compound & space group & method & result \\
\hline
HfZr2TiN & P4/mmm, no. 123 & DFT-r2SCAN & mean Hf Bader volume 25.4 Å^3; mean Zr Bader volume 17.8 Å^3; mean Ti Bader volume 14.2 Å^3; mean N Bader volume 12.3 Å^3 \\
Ba4Sn3O10 & I4/mmm, no. 139 & r2SCAN shifted to the HSE06 gap & refractive index in the long-wavelength limit 1.98; optical dielectric constant 3.91; refractive index at 589 nm 2.02; long-wavelength refractive-index anisotropy 0.017; Δn at 589 nm 0.019; Abbe value 28 \\
Ba3PuTi2O9 & P-3m1 & DFT-r2SCAN & enthalpy of formation -3.37 eV atom⁻¹ \\
Sc2Rh5InSi2 & P4/mbm, no. 127 & DFT-r2SCAN & ρλ along the worst axis 77.5 ×10⁻¹⁶ Ω m² \\